Calculated properties

| compound | symmetry | theory | remark | energy relative to the Pmmn phase [meV per atom] |
|---|---|---|---|---|
| dyscrasite (Ag3Sb) | Pmm2, orthorhombic | r2SCAN meta-GGA | doubtful: it includes the strain energy of another functional's geometry | 67.39 |
| beta-Ni3Sb | Fm-3m, cubic | DFT-LDA | doubtful: it includes the strain energy of another functional's geometry | 50.75 |
| V2O5 | P-1, triclinic | LDA+U | doubtful: it includes the strain energy of another functional's geometry | 41.96 |
| Ta2O5 | I4/mmm, tetragonal | DFT (PBEsol) | - | 149.8 |